When the La–H complex (La_Hf–H_i) in zircon-type HfSiO4 (charge +1, spin 1/2, about C1 symmetry, nucleus: O with 1 Si at 1.65 Å and 1 Hf at 2.08 Å, with the most spin) is calculated with DFT-HSE06 (remark: the defect's images may have set the spin's place), the smallest-magnitude principal value of the ¹⁷O hyperfine tensor is 29.5 MHz, the intermediate-magnitude principal value of the ¹⁷O hyperfine tensor is 30.5 MHz, the ¹⁷O A-tensor eigenvalue of largest magnitude is -239 MHz and the core correction A_1c to the ¹⁷O Fermi-contact hyperfine coupling is 75.7 MHz.
We ran DFT-HSE06 on interstitial Ru in alpha-Al2O3 in R-3c (charge 0, spin 1, about S6 symmetry, nucleus: O with 4 Al at 1.86 to 1.98 Å, 4.68 Å from the atom with the most spin, mean of 6 alike) (remark: the ground state is unsure) and found that its smallest-magnitude principal value of the ¹⁷O hyperfine tensor is -1.39 MHz, its intermediate-magnitude principal value of the ¹⁷O hyperfine tensor is -1.40 MHz, its ¹⁷O A-tensor eigenvalue of largest magnitude is -2.08 MHz and its core correction A_1c to the ¹⁷O Fermi-contact hyperfine coupling is 0.08 MHz.
When the F–Sc complex (F_O–Sc_Hf) in monoclinic HfO2 in P21/c, monoclinic (charge +1, spin 1/2, on the O site with 3 Hf at a mean 2.08 Å, about C1 symmetry, nucleus: O with 1 Sc at 2.16 Å and 2 Hf at 2.17 to 2.23 Å, with the most spin) is calculated with DFT-HSE06, the smallest-magnitude principal value of the ¹⁷O hyperfine tensor is 77.5 MHz, the intermediate-magnitude principal value of the ¹⁷O hyperfine tensor is 78.1 MHz, the ¹⁷O A-tensor eigenvalue of largest magnitude is -287 MHz and the core correction A_1c to the ¹⁷O Fermi-contact hyperfine coupling is 103 MHz.
When Pt on the Zn site in wurtzite ZnO (charge -1, spin 1/2, about Cs symmetry, nucleus: O with 4 Zn at 1.94 to 1.99 Å, 3.18 Å from the atom with the most spin) is calculated with DFT-HSE06, the smallest-magnitude principal value of the ¹⁷O hyperfine tensor is -12.5 MHz, the intermediate-magnitude principal value of the ¹⁷O hyperfine tensor is -12.9 MHz, the ¹⁷O A-tensor eigenvalue of largest magnitude is -18.5 MHz and the core correction A_1c to the ¹⁷O Fermi-contact hyperfine coupling is 1.05 MHz.
When Si on Y's site next to Zr on Y's site in cubic Y2O3 in Ia-3 (charge +1, spin 1/2, on the Y site with 6 O at a mean 2.28 Å and the Y site with 6 O at a mean 2.28 Å, about C1 symmetry, nucleus: O with 1 Si at 1.66 Å, 2 Y at 2.49 to 2.66 Å and 1 Zr at 2.76 Å, 2.76 Å from the atom with the most spin) is calculated with DFT-HSE06 (remark: this charge is never the stable one), the smallest-magnitude principal value of the ¹⁷O hyperfine tensor is -36.6 MHz, the intermediate-magnitude principal value of the ¹⁷O hyperfine tensor is -37.2 MHz, the ¹⁷O A-tensor eigenvalue of largest magnitude is -43.6 MHz and the core correction A_1c to the ¹⁷O Fermi-contact hyperfine coupling is 0.85 MHz.
We ran DFT-HSE06 on the Al–F complex (Al_Zr–F_O) in monoclinic ZrO2 in P21/c, monoclinic (charge +1, spin 1/2, on the O site with 3 Zr at a mean 2.09 Å, about C1 symmetry, nucleus: O with 4 Zr at 2.15 to 2.32 Å, 2.55 Å from the atom with the most spin) (remark: a lower, rearranged state exists) and found that its smallest-magnitude principal value of the ¹⁷O hyperfine tensor is -1.67 MHz, its intermediate-magnitude principal value of the ¹⁷O hyperfine tensor is -1.73 MHz, its ¹⁷O A-tensor eigenvalue of largest magnitude is -13.1 MHz and its core correction A_1c to the ¹⁷O Fermi-contact hyperfine coupling is 2.90 MHz.
When the Al–Na complex (Al_Si–Na_i) in alpha-quartz SiO2 (charge -1, spin 1/2, about C1 symmetry, nucleus: O with 2 Si at 1.59 to 1.78 Å and 1 Na at 2.39 Å, 1.78 Å from the atom with the most spin) is calculated with DFT-HSE06 (remark: this charge is never the stable one), the smallest-magnitude principal value of the ¹⁷O hyperfine tensor is -112 MHz, the intermediate-magnitude principal value of the ¹⁷O hyperfine tensor is -113 MHz, the ¹⁷O A-tensor eigenvalue of largest magnitude is -166 MHz and the core correction A_1c to the ¹⁷O Fermi-contact hyperfine coupling is 12.3 MHz.